{"compound": "(010)-oriented ordered Sc0.6Ga0.4N surface", "space_group": "#71", "system": "6.7 Å film", "method": "r²SCAN+D3(BJ)", "VBM depth below vacuum [eV]": 4.20}
{"compound": "VMn2Ga", "space_group": "#225", "method": "DFT-PBEsol", "remark": "doubtful: two programs disagree under PBEsol", "real part of the complex refractive index at 589 nm": 5.459, "imaginary part of the refractive index at 589 nm": 4.010, "imaginary part of the refractive index at 193 nm": 2.067}